DFT results

| Crystal | Symmetry | System | Theory | Result |
|---|---|---|---|---|
| CsRbH2 | P4/mmm | - | vdW-DF-C09 | bulk modulus K 16 GPa |
| strontium plumbate | P3m1 | - | MACE-MPA-0 (machine-learned potential) | C11 -2.87 GPa; C12 163.8 GPa; C13 45.23 GPa; C33 97.44 GPa; C44 40.95 GPa |
| LiAsF4 | C2/m | - | r2SCAN+D3(BJ) | formation energy per atom -2.28 eV/atom |
| CdHg5S6 | Pm | -1.5% biaxial strain in the (001) plane | PBE | unit-cell edge length a 7.211 Å; b lattice parameter 4.169 Å; length of lattice vector c 10.49 Å; theoretical density 6.886 g/cc; ⟨dNN⟩ 2.569 Å; shortest Hg–neighbor distance in the first coordination shell 2.574 Å |